DFT results

According to r2SCAN, RhPt3Cu2 (P4/mmm) has a site moments (Rh) of 0.96 μB and a site moments (Cu) of 0.06 μB.

According to r2SCAN, Sc4Co2CuGa (R-3m) has a site moments (Co) of 1.52 μB, a site moments (Cu) of -0.04 μB and a site moments (Ga) of 0.03 μB.

According to r2SCAN, USiSe (I4/mmm) has a site moments (U) of 2.03 μB, a site moments (Si) of -0.05 μB and a site moments (Se) of -0.06 μB.

At the r2SCAN level, Fe2Co5Pt5 (C2/m) shows a site moments (Fe) of 3.26 μB.

According to r²SCAN+rVV10, C24H32CuN4O6 (P-1) has a site moments (Cu) of 0.66 μB.

According to r2SCAN, Y3NiSi3 (Imm2) has a site moments (Ni) of -0.04 μB.

According to r²SCAN+U, SrLaTiO4 (Aem2) has a site moments (Ti) of 0.65 μB.

At the r²SCAN+rVV10 level, SrCoZnP (P4/nmm) shows a site moments (Co) of 0.54 μB.